MgAl3(NO2)F12 (space group R-3m, no. 166)
functional: the Bethe-Salpeter equation for an X-ray absorption spectrum (on r2SCAN's bands)
cross-section at the first peak of the N K edge by the Bethe-Salpeter equation: 15.4 Mb

CAsOF7 (space group P2_1/c, no. 14)
functional: the Bethe-Salpeter equation for an X-ray absorption spectrum (on r2SCAN's bands)
cross-section at the first peak of the C K edge by the Bethe-Salpeter equation: 9.80 Mb